First-principles data

Task: estimate the r2SCAN result for HfTi2Cr2N5 (space group R3m) (on the lattice of HfTi2Mo2N5) (remark: doubtful).
Answer: computed electronic band gap 0.0 eV

Q: What does HSE06 give for B2 IrAl (space group Pm-3m) (+0.75% strain applied along the [001] axis)?
A: The computed electronic band gap is 0.0 eV.